DFT results

## wurtzite ZnO, Cu$_{Zn}$–S$_{O}$ complex, charge +2, spin 1/2, about C1 symmetry, nucleus: Zn with 4 O at 1.91 to 2.03 Å and 1 Cu at 2.59 Å, 2.59 Å from the atom with the most spin
PBEsol on HSE06 geometries results
remark: the sign means little, as η is near 1
quadrupole coupling eQVzz/h of ⁶⁷Zn: 15.6 MHz